Computed values

## Pb6STe5 [C2/m, No. 12], +2% equibiaxial strain in (010)
PET-OMat-S (machine-learned potential) results
mean atomic volume: 34.7 Å3/atom

## Pb4SnSTe4 [I4/mmm, No. 139], uniaxial strain ε = -0.8% along [001]
HSE06 results
mean atomic volume: 32.5 Å3/atom